DFT results

lithium aluminum selenide (LiAlSe2) (P-3m1) was studied in SCAN+rVV10, where its volume equals 18.4 A^3/atom. Ca2Ga4Se7S (Pm) was studied in GGA-PBEsol, where its volume equals 24.1 A^3/atom.